At the G0W0@ωB97X-D3(BJ)//ωB97X-D3(BJ) level, gaseous VCl3(NHtBu) (name: (tert-butylamido)trichlorovanadium) (remark: not checked against measurements) shows a vertical ionization energy from occupied level 19 (counted from the HOMO, degenerate levels as one) of 14.0 eV, a vertical ionization energy from occupied level 20 (counted from the HOMO, degenerate levels as one) of 14.5 eV, a vertical ionization energy from occupied level 21 (counted from the HOMO, degenerate levels as one) of 15.0 eV, a vertical ionization energy from occupied level 22 (counted from the HOMO, degenerate levels as one) of 15.9 eV, a vertical ionization energy from occupied level 23 (counted from the HOMO, degenerate levels as one) of 16.1 eV and a vertical ionization energy from occupied level 24 (counted from the HOMO, degenerate levels as one) of 16.9 eV. According to G0W0@ωB97X-D3(BJ)//ωB97X-D3(BJ), gaseous CoFCl2 (name: dichlorofluorocobalt) (remark: not checked against measurements) has a vertical ionization energy from occupied level 19 (counted from the HOMO, degenerate levels as one) of 17.0 eV, a vertical ionization energy from occupied level 20 (counted from the HOMO, degenerate levels as one) of 17.6 eV, a vertical ionization energy from occupied level 21 (counted from the HOMO, degenerate levels as one) of 18.2 eV, a vertical ionization energy from occupied level 22 (counted from the HOMO, degenerate levels as one) of 25.3 eV, a vertical ionization energy from occupied level 23 (counted from the HOMO, degenerate levels as one) of 25.7 eV and a vertical ionization energy from occupied level 24 (counted from the HOMO, degenerate levels as one) of 25.9 eV. According to G0W0@ωB97X-D3(BJ)//ωB97X-D3(BJ), gaseous HfCl3(acac) (name: (acetylacetonato)trichlorohafnium) (remark: not checked against measurements) has a vertical ionization energy from occupied level 19 (counted from the HOMO, degenerate levels as one) of 17.3 eV, a vertical ionization energy from occupied level 20 (counted from the HOMO, degenerate levels as one) of 17.8 eV, a vertical ionization energy from occupied level 21 (counted from the HOMO, degenerate levels as one) of 19.0 eV, a vertical ionization energy from occupied level 22 (counted from the HOMO, degenerate levels as one) of 20.4 eV, a vertical ionization energy from occupied level 23 (counted from the HOMO, degenerate levels as one) of 23.7 eV and a vertical ionization energy from occupied level 24 (counted from the HOMO, degenerate levels as one) of 23.8 eV. At the G0W0@ωB97X-D3(BJ)//ωB97X-D3(BJ) level, gaseous Fe(OAc)2 (name: bis(acetato)iron) (remark: not checked against measurements) shows a vertical ionization energy from occupied level 19 (counted from the HOMO, degenerate levels as one) of 16.4 eV, a vertical ionization energy from occupied level 20 (counted from the HOMO, degenerate levels as one) of 16.8 eV, a vertical ionization energy from occupied level 21 (counted from the HOMO, degenerate levels as one) of 18.6 eV, a vertical ionization energy from occupied level 22 (counted from the HOMO, degenerate levels as one) of 24.4 eV, a vertical ionization energy from occupied level 23 (counted from the HOMO, degenerate levels as one) of 30.3 eV and a vertical ionization energy from occupied level 24 (counted from the HOMO, degenerate levels as one) of 33.4 eV. At the G0W0@ωB97X-D3(BJ)//ωB97X-D3(BJ) level, gaseous W(CO)5(NCMe) (name: (acetonitrile)pentacarbonyltungsten) (remark: not checked against measurements) shows a vertical ionization energy from occupied level 19 (counted from the HOMO, degenerate levels as one) of 34.0 eV. According to G0W0@ωB97X-D3(BJ)//ωB97X-D3(BJ), gaseous MoO2(acac)2 (name: bis(acetylacetonato)dioxomolybdenum) (remark: not checked against measurements) has a vertical ionization energy from occupied level 19 (counted from the HOMO, degenerate levels as one) of 15.3 eV, a vertical ionization energy from occupied level 20 (counted from the HOMO, degenerate levels as one) of 15.7 eV, a vertical ionization energy from occupied level 21 (counted from the HOMO, degenerate levels as one) of 16.5 eV, a vertical ionization energy from occupied level 22 (counted from the HOMO, degenerate levels as one) of 17.0 eV, a vertical ionization energy from occupied level 23 (counted from the HOMO, degenerate levels as one) of 17.8 eV and a vertical ionization energy from occupied level 24 (counted from the HOMO, degenerate levels as one) of 18.5 eV.